crystal	space group	system	functional	calculated energy band gap [eV]
yttrium orthoaluminate	#148	-	vdW-DF-cx	4.81
ordered Sc0.5Ga0.5N	#166	-	B3LYP	3.11
BaPbZr2O6	#25	[001] axis strained uniaxially by -1.6%	LAK	4.02
diphosphorus triselenide	#14	at the lattice parameters of As2Se3	HSE06@PBE	2.03
ordered LiTa0.5Nb0.5O3	#146	-	AM05	3.49
sinoite (disilicon dinitride oxide)	-	[100] axis strained uniaxially by -1.2%	HSE06@PBE	6.70
Pt2Pd3RuSi3	#6	-	PBE	0.00
titanium orthosilicate	#65	-	GW (G₀W₀@PBE)	2.87